Computed values

Task: estimate the hybrid DFT (HSE06) result for an O vacancy with 2 N in place of 2 O beside it near the interface of amorphous ZrO$_2$ on amorphous Al$_2$O$_3$ (0.1 Å deep in a-Al$_2$O$_3$, measured from interface 1) (remark: one site in one model; includes a wider rearrangement of the stack; a lower structure may be missing; involves a charge at which two N have bonded as N2 or its anion; a nearby site is lower; a lower state of another sort isn't counted; not checked against measurements).
Answer: passivation reaction energy (negative if exothermic) exchanging atoms with N2 molecules and O2 molecules (Fermi level at mid-gap of amorphous ZrO2) 7.63 eV